DFT results

r²SCAN+U run on In2VO5 (space group Pna21, No. 33) finished: shear modulus = 81.6 GPa, Young's modulus of elasticity = 213 GPa, Poisson's ratio = 0.31, density = 6.39 g/cc, bulk modulus under hydrostatic loading = 182 GPa, universal anisotropy factor AU = 0.08; vs measured: In2VO5 (Pnma): density 6.52 g/cm³ (single crystal, measured density)
r²SCAN run on Ru4Ga3Ge (space group Pmmm, No. 47) finished: shear modulus = 96.5 GPa, Young's modulus of elasticity = 253 GPa, Poisson's ratio = 0.31, density = 10.6 g/cc, bulk modulus under hydrostatic loading = 226 GPa, universal anisotropy factor AU = 0.01
r²SCAN run on Sc3PS2 (space group Immm) finished: shear modulus = 66.5 GPa, Young's modulus of elasticity = 164 GPa, Poisson's ratio = 0.23, density = 3.52 g/cc, bulk modulus under hydrostatic loading = 103 GPa, universal anisotropy factor AU = 0.56
r²SCAN run on V2Ni3Pd2 (space group C2/m, No. 12) finished: shear modulus = 83.3 GPa, Young's modulus of elasticity = 221 GPa, Poisson's ratio = 0.33, density = 9.39 g/cc, bulk modulus under hydrostatic loading = 211 GPa, universal anisotropy factor AU = 1.1
r²SCAN run on YTaN2 (space group R-3m) finished: shear modulus = 151 GPa, Young's modulus of elasticity = 378 GPa, Poisson's ratio = 0.25, density = 10.2 g/cc, bulk modulus under hydrostatic loading = 253 GPa, universal anisotropy factor AU = 0.48
r²SCAN run on ThHfFe2H6 (space group R-3m, No. 166) finished: shear modulus = 84.9 GPa, Young's modulus of elasticity = 213 GPa, Poisson's ratio = 0.26, density = 9.66 g/cc, bulk modulus under hydrostatic loading = 144 GPa, universal anisotropy factor AU = 0.15
r²SCAN+rVV10 run on Bi2SbSe3 (space group P-3m1) finished: shear modulus = 20.3 GPa, Young's modulus of elasticity = 51.0 GPa, Poisson's ratio = 0.25, density = 7.27 g/cc, bulk modulus under hydrostatic loading = 30.7 GPa, universal anisotropy factor AU = 2.1
r²SCAN run on Ag2Zn(SCN)4 (space group C2/c, No. 15) finished: shear modulus = 6.5 GPa, Young's modulus of elasticity = 16.7 GPa, Poisson's ratio = 0.28, density = 2.81 g/cc, bulk modulus under hydrostatic loading = 10.1 GPa, universal anisotropy factor AU = 1.7
r²SCAN run on TiRu5Al4 (space group P4/mmm, No. 123) finished: shear modulus = 113 GPa, Young's modulus of elasticity = 290 GPa, Poisson's ratio = 0.28, density = 8.13 g/cc, bulk modulus under hydrostatic loading = 223 GPa, universal anisotropy factor AU = 0.02
r²SCAN run on TiVB2 (space group Amm2) finished: shear modulus = 215 GPa, Young's modulus of elasticity = 500 GPa, Poisson's ratio = 0.16, density = 5.14 g/cc, bulk modulus under hydrostatic loading = 247 GPa, universal anisotropy factor AU = 0.09
r²SCAN run on Y3PdPtAgIn3 (space group P-6, No. 174) finished: shear modulus = 41.0 GPa, Young's modulus of elasticity = 107 GPa, Poisson's ratio = 0.31, density = 8.52 g/cc, bulk modulus under hydrostatic loading = 91.5 GPa, universal anisotropy factor AU = 0.83
r²SCAN run on Ca2YSn9 (space group P4/mmm, No. 123) finished: shear modulus = 25.9 GPa, Young's modulus of elasticity = 66.9 GPa, Poisson's ratio = 0.29, density = 6.52 g/cc, bulk modulus under hydrostatic loading = 54.1 GPa, universal anisotropy factor AU = 0.26
r²SCAN+rVV10 run on sodium stannate trihydrate (space group R-3, No. 148) finished: shear modulus = 24.1 GPa, Young's modulus of elasticity = 59.4 GPa, Poisson's ratio = 0.23, density = 3.19 g/cc, bulk modulus under hydrostatic loading = 36.3 GPa, universal anisotropy factor AU = 0.48; vs measured: density 3 g/cm³ (hexagonal, single crystal)
r²SCAN run on AgRhF4 (space group P21/c, No. 14) finished: shear modulus = 24.2 GPa, Young's modulus of elasticity = 64.6 GPa, Poisson's ratio = 0.33, density = 6.05 g/cc, bulk modulus under hydrostatic loading = 57.3 GPa, universal anisotropy factor AU = 2.4
r²SCAN run on CaNi2Cu3 (space group P6/mmm, No. 191) finished: shear modulus = 56.6 GPa, Young's modulus of elasticity = 147 GPa, Poisson's ratio = 0.30, density = 6.87 g/cc, bulk modulus under hydrostatic loading = 119 GPa, universal anisotropy factor AU = 0.16
r²SCAN run on Y2Pd8As (space group P4/mmm, No. 123) finished: shear modulus = 53.4 GPa, Young's modulus of elasticity = 143 GPa, Poisson's ratio = 0.33, density = 9.82 g/cc, bulk modulus under hydrostatic loading = 143 GPa, universal anisotropy factor AU = 0.10
r²SCAN run on RbY(TeO3)2 (space group Pnma, No. 62) finished: shear modulus = 21.1 GPa, Young's modulus of elasticity = 50.3 GPa, Poisson's ratio = 0.19, density = 4.80 g/cc, bulk modulus under hydrostatic loading = 20.4 GPa, universal anisotropy factor AU = 2.6
r²SCAN run on Ti6CoSn2 (space group P-62m, No. 189) finished: shear modulus = 63.9 GPa, Young's modulus of elasticity = 163 GPa, Poisson's ratio = 0.27, density = 6.15 g/cc, bulk modulus under hydrostatic loading = 118 GPa, universal anisotropy factor AU = 0.15
r²SCAN run on NiZr2S4 (space group Cm) finished: shear modulus = 44.7 GPa, Young's modulus of elasticity = 112 GPa, Poisson's ratio = 0.26, density = 4.53 g/cc, bulk modulus under hydrostatic loading = 76.6 GPa, universal anisotropy factor AU = 0.76
r²SCAN run on HfMnCo2Ir2Al2 (space group P-4m2) finished: shear modulus = 99.9 GPa, Young's modulus of elasticity = 257 GPa, Poisson's ratio = 0.29, density = 11.9 g/cc, bulk modulus under hydrostatic loading = 201 GPa, universal anisotropy factor AU = 0.57
r²SCAN run on WMnPd6 (space group P4/mmm, No. 123) finished: shear modulus = 89.7 GPa, Young's modulus of elasticity = 233 GPa, Poisson's ratio = 0.30, density = 12.2 g/cc, bulk modulus under hydrostatic loading = 194 GPa, universal anisotropy factor AU = 0.43
r²SCAN run on NdOsSi3 (space group I4mm, No. 107) finished: shear modulus = 68.6 GPa, Young's modulus of elasticity = 175 GPa, Poisson's ratio = 0.27, density = 7.78 g/cc, bulk modulus under hydrostatic loading = 129 GPa, universal anisotropy factor AU = 0.02
r²SCAN run on BaPd2In5 (space group Immm, No. 71) finished: shear modulus = 31.0 GPa, Young's modulus of elasticity = 79.6 GPa, Poisson's ratio = 0.28, density = 7.84 g/cc, bulk modulus under hydrostatic loading = 60.2 GPa, universal anisotropy factor AU = 0.20
r²SCAN+rVV10 run on (C2H6OS)(CHBr3) (space group Cc, No. 9) finished: shear modulus = 4.3 GPa, Young's modulus of elasticity = 11.2 GPa, Poisson's ratio = 0.31, density = 2.57 g/cc, bulk modulus under hydrostatic loading = 9.3 GPa, universal anisotropy factor AU = 2.8
r²SCAN run on α-NdIr2Si2 finished: shear modulus = 113 GPa, Young's modulus of elasticity = 277 GPa, Poisson's ratio = 0.23, density = 11.4 g/cc, bulk modulus under hydrostatic loading = 168 GPa, universal anisotropy factor AU = 0.24
r²SCAN run on Ca2Pd4As3P (space group P-4m2, No. 115) finished: shear modulus = 21.0 GPa, Young's modulus of elasticity = 59.0 GPa, Poisson's ratio = 0.41, density = 6.76 g/cc, bulk modulus under hydrostatic loading = 103 GPa, universal anisotropy factor AU = 0.13
r²SCAN+rVV10 run on BaTaSe3 (space group P63/mmc, No. 194) finished: shear modulus = 12.4 GPa, Young's modulus of elasticity = 34.4 GPa, Poisson's ratio = 0.39, density = 7.06 g/cc, bulk modulus under hydrostatic loading = 52.0 GPa, universal anisotropy factor AU = 22
r²SCAN+rVV10 run on Na2H2P2O7·6H2O (space group C2/c, No. 15) finished: shear modulus = 14.7 GPa, Young's modulus of elasticity = 38.2 GPa, Poisson's ratio = 0.29, density = 1.98 g/cc, bulk modulus under hydrostatic loading = 30.7 GPa, universal anisotropy factor AU = 0.40; vs measured: density 1.85 g/cm³
r²SCAN run on Mg3SbN (space group Pm-3m) finished: shear modulus = 68.4 GPa, Young's modulus of elasticity = 162 GPa, Poisson's ratio = 0.19, density = 4.23 g/cc, bulk modulus under hydrostatic loading = 86.2 GPa, universal anisotropy factor AU = 0.18
r²SCAN run on ScHf2Zn3 (space group P4/mmm, No. 123) finished: shear modulus = 49.5 GPa, Young's modulus of elasticity = 129 GPa, Poisson's ratio = 0.30, density = 9.26 g/cc, bulk modulus under hydrostatic loading = 109 GPa, universal anisotropy factor AU = 2.4
r²SCAN run on La6Ir4Pd (space group I-42m, No. 121) finished: shear modulus = 12.4 GPa, Young's modulus of elasticity = 35.4 GPa, Poisson's ratio = 0.43, density = 10 g/cc, bulk modulus under hydrostatic loading = 81.9 GPa, universal anisotropy factor AU = 2.5
r²SCAN run on Mn2FeInC (space group P4/mmm, No. 123) finished: shear modulus = 75.6 GPa, Young's modulus of elasticity = 190 GPa, Poisson's ratio = 0.26, density = 7.43 g/cc, bulk modulus under hydrostatic loading = 129 GPa, universal anisotropy factor AU = 0.17